| Crystal | Symmetry | Theory | Result |
|---|---|---|---|
| Sn6V6Tm | P6/mmm | r2SCAN | occupation n_5d per Tm atom 2.4; normalized first moment of the occupied Tm 5d projected density of states about E_F -2.38 eV; occupation n_3d per V atom 4.0; normalized first moment of the occupied V 3d projected density of states about E_F -1.43 eV; occupation n_5s per Sn atom 1.4; normalized first moment of the occupied Sn 5s projected density of states about E_F -7.70 eV |
| Cu2Ir3RuB3 | Amm2 | r2SCAN | occupation n_2p per B atom 2.4; normalized first moment of the occupied B 2p projected density of states about E_F -4.95 eV |
| Rh2LaAs2 | C2/m | r2SCAN | occupation n_4s per As atom 1.6; normalized first moment of the occupied As 4s projected density of states about E_F -11.88 eV; occupation n_4p per As atom 3.4; normalized first moment of the occupied As 4p projected density of states about E_F -4.27 eV |
| MnSr2BaS4 | Cmcm | r2SCAN+rVV10 | occupation n_5p per Ba atom 6.0; centre of gravity of the occupied Ba 5p states with respect to the top of the valence band -12.50 eV; occupation n_3d per Mn atom 5.4; centre of gravity of the occupied Mn 3d states with respect to the top of the valence band -2.36 eV; occupation n_3p per S atom 5.4; centre of gravity of the occupied S 3p states with respect to the top of the valence band -1.77 eV |
| Ag2K3F7 | Ccce | r2SCAN | occupation n_3p per K atom 6.0; normalized first moment of the occupied K 3p projected density of states about E_F -12.32 eV; occupation n_4d per Ag atom 9.3; normalized first moment of the occupied Ag 4d projected density of states about E_F -2.95 eV; occupation n_2p per F atom 5.7; normalized first moment of the occupied F 2p projected density of states about E_F -3.74 eV |
| BiNi2S | I-42d | r2SCAN | occupation n_3d per Ni atom 8.9; normalized first moment of the occupied Ni 3d projected density of states about E_F -2.11 eV; occupation n_6s per Bi atom 1.9; normalized first moment of the occupied Bi 6s projected density of states about E_F -11.22 eV; occupation n_6p per Bi atom 3.2; normalized first moment of the occupied Bi 6p projected density of states about E_F -3.06 eV |
| Ba3IrC4 | C2/m | r2SCAN | occupation n_5p per Ba atom 6.0; normalized first moment of the occupied Ba 5p projected density of states about E_F -14.15 eV; occupation n_5d per Ir atom 8.2; normalized first moment of the occupied Ir 5d projected density of states about E_F -2.43 eV; occupation n_2p per C atom 3.4; normalized first moment of the occupied C 2p projected density of states about E_F -4.80 eV |
| ScZr2P3 | Pnma | r2SCAN | occupation n_3d per Sc atom 1.9; normalized first moment of the occupied Sc 3d projected density of states about E_F -3.28 eV; occupation n_4d per Zr atom 3.0; occupation n_3p per P atom 3.9; normalized first moment of the occupied P 3p projected density of states about E_F -3.87 eV |
| SnFe4Sc | F-43m | r2SCAN | occupation n_3d per Sc atom 2.0; normalized first moment of the occupied Sc 3d projected density of states about E_F -2.03 eV; occupation n_3d per Fe atom 6.8; normalized first moment of the occupied Fe 3d projected density of states about E_F -2.49 eV; occupation n_5s per Sn atom 1.4; normalized first moment of the occupied Sn 5s projected density of states about E_F -8.34 eV |
| SrGe5 | Imma | r2SCAN | occupation n_4s per Ge atom 1.5; normalized first moment of the occupied Ge 4s projected density of states about E_F -8.32 eV; occupation n_4p per Ge atom 2.7; normalized first moment of the occupied Ge 4p projected density of states about E_F -3.63 eV |
| ZnPtPd2 | P4/mmm | r2SCAN | occupation n_4d per Pd atom 9.4; normalized first moment of the occupied Pd 4d projected density of states about E_F -2.82 eV; occupation n_5d per Pt atom 9.1; normalized first moment of the occupied Pt 5d projected density of states about E_F -2.95 eV; occupation n_3d per Zn atom 10; normalized first moment of the occupied Zn 3d projected density of states about E_F -7.09 eV |
| Cu2NiTi | F-43m | r2SCAN | occupation n_3d per Ti atom 3.0; normalized first moment of the occupied Ti 3d projected density of states about E_F -2.31 eV; occupation n_3d per Ni atom 8.9; normalized first moment of the occupied Ni 3d projected density of states about E_F -2.01 eV; occupation n_3d per Cu atom 9.7; normalized first moment of the occupied Cu 3d projected density of states about E_F -3.35 eV |
| IrPd4In5 | P4/mmm | r2SCAN | occupation n_5d per Ir atom 8.2; normalized first moment of the occupied Ir 5d projected density of states about E_F -2.79 eV; occupation n_4d per Pd atom 9.4; normalized first moment of the occupied Pd 4d projected density of states about E_F -3.39 eV; occupation n_5s per In atom 1.0; normalized first moment of the occupied In 5s projected density of states about E_F -6.99 eV |
| Ac4N2Te2S | C2/m | r2SCAN+rVV10 | occupation n_6d per Ac atom 1.6; centre of gravity of the occupied Ac 6d states with respect to the top of the valence band -2.42 eV; occupation n_5f per Ac atom 0.5; centre of gravity of the occupied Ac 5f states with respect to the top of the valence band -2.10 eV; occupation n_2p per N atom 3.8; centre of gravity of the occupied N 2p states with respect to the top of the valence band -1.04 eV |
| InMgSc2C | P4/mmm | r2SCAN | occupation n_2p per C atom 3.7; normalized first moment of the occupied C 2p projected density of states about E_F -2.34 eV |
| La8AgIn2 | Immm | r2SCAN | occupation n_5d per La atom 2.3; normalized first moment of the occupied La 5d projected density of states about E_F -1.14 eV; occupation n_4f per La atom 0.1; normalized first moment of the occupied La 4f projected density of states about E_F -0.79 eV; occupation n_4d per Ag atom 9.7; normalized first moment of the occupied Ag 4d projected density of states about E_F -5.16 eV |
| Ba2AuSn | P4/mmm | r2SCAN | occupation n_5p per Ba atom 6.0; normalized first moment of the occupied Ba 5p projected density of states about E_F -14.15 eV; occupation n_5d per Au atom 9.9; normalized first moment of the occupied Au 5d projected density of states about E_F -4.45 eV; occupation n_5s per Sn atom 1.8; normalized first moment of the occupied Sn 5s projected density of states about E_F -6.69 eV |
| VBiSbO6 | C2/c | r2SCAN+U | occupation n_6s per Bi atom 1.8; centre of gravity of the occupied Bi 6s states with respect to the top of the valence band -9.22 eV; occupation n_6p per Bi atom 1.2; centre of gravity of the occupied Bi 6p states with respect to the top of the valence band -5.11 eV; occupation n_3d per V atom 2.9; centre of gravity of the occupied V 3d states with respect to the top of the valence band -3.68 eV |
| C4H14F6N2O6P2U2 | P21/c | r2SCAN+rVV10 | occupation n_5f per U atom 2.6; centre of gravity of the occupied U 5f states with respect to the top of the valence band -1.15 eV; occupation n_2p per C atom 2.7; centre of gravity of the occupied C 2p states with respect to the top of the valence band -6.68 eV; occupation n_3p per P atom 1.4; centre of gravity of the occupied P 3p states with respect to the top of the valence band -7.46 eV |
| PtCa3N | Pnma | r2SCAN | occupation n_5d per Pt atom 9.6; normalized first moment of the occupied Pt 5d projected density of states about E_F -2.80 eV; occupation n_2p per N atom 4.9; normalized first moment of the occupied N 2p projected density of states about E_F -2.01 eV |
| Ga3Rh2MnTi3 | P-62m | r2SCAN | occupation n_3d per Ti atom 2.9; normalized first moment of the occupied Ti 3d projected density of states about E_F -2.12 eV; occupation n_3d per Mn atom 6.0; normalized first moment of the occupied Mn 3d projected density of states about E_F -1.76 eV; occupation n_4d per Rh atom 8.3; normalized first moment of the occupied Rh 4d projected density of states about E_F -3.05 eV |
| Ni8Ge2P | Immm | r2SCAN | occupation n_3p per P atom 3.8; normalized first moment of the occupied P 3p projected density of states about E_F -5.92 eV |
| Au5CuSi | P4/mmm | r2SCAN | occupation n_3d per Cu atom 9.8; normalized first moment of the occupied Cu 3d projected density of states about E_F -2.17 eV; occupation n_5d per Au atom 9.7; normalized first moment of the occupied Au 5d projected density of states about E_F -4.95 eV; occupation n_3p per Si atom 3.1; normalized first moment of the occupied Si 3p projected density of states about E_F -4.96 eV |
| AlZr2Si | P21/m | r2SCAN | occupation n_4d per Zr atom 3.2; normalized first moment of the occupied Zr 4d projected density of states about E_F -1.73 eV; occupation n_3p per Al atom 2.3; normalized first moment of the occupied Al 3p projected density of states about E_F -2.62 eV; occupation n_3p per Si atom 3.0; normalized first moment of the occupied Si 3p projected density of states about E_F -3.09 eV |